1. VMoS2Se2 (P-6m2, #187), -1.5% biaxial strain parallel to (0001): PBE+rVV10L DOS within ~0.2 eV of EF 0.468 states/eV per atom, spin polarization near the Fermi level -33.00 %, largest local magnetic moment (spin contribution) 0.619 Bohr magnetons
2. ordered In0.25Ga0.75Te0.25Se0.75 (P3m1, #156), +1.5% biaxial strain parallel to (0001): PBE+D3(BJ) lowest zone-centre optic mode frequency (negative when imaginary) 18.70 1/cm
3. Ti5C2N3 (R-3m, #166), -1% biaxial strain parallel to (0001): GFN1-xTB (tight binding) volume 9 Å³/atom
4. Fe2KSe2 (I4/mmm, #139), under 1.5 GPa pressure: DFT-PBE (remark: doubtful) lattice parameter a 3.814 angstrom, unit-cell edge length c 13.16 angstrom, mass density 5.356 g/cm³, average nearest-neighbor distance ⟨dNN⟩ 2.519 angstrom, average distance from the Fe site to its 4 nearest neighbors 2.312 angstrom
5. CuPt-ordered In0.5Ga0.5As, +1% biaxial strain parallel to (0001): DFT-PBEsol E_strain 1.872 meV atom⁻¹, direction-averaged in-plane stress σip (positive for tension) 1.225 GPa
6. CrZr2N3 (I4/mmm): DFT-PBEsol (remark: doubtful: it includes the strain energy of another functional's geometry) ΔEf -1.4 eV per atom
7. TiMg2SiO6 (R3, #146), under uniaxial strain of +1.2% in the [11-20] direction: DFT-PBEsol (remark: doubtful) reciprocal of the direction-averaged inverse hole effective mass 2.056 m0
8. NaCl-type HfC: DFT-PBE (remark: without LO-TO splitting) highest Γ-point phonon frequency 424 1/cm
9. K4ZnHgCl8 (Pm): vdW-DF-cx volume 29 Å³/atom
10. PbMgSSe (R3m, #160): HSE06@PBE calculated lowest direct bandgap 1.663 eV
11. SnHgS2 (P4mm, #99): rev-vdW-DF2 avg. Fermi velocity vF 8.159 10⁵ m/s
12. ordered ZnS0.5Se0.5 (R3m, #160): DFT (LDA) (remark: doubtful: it includes the strain energy of another functional's geometry) ΔEf -0.8 eV per atom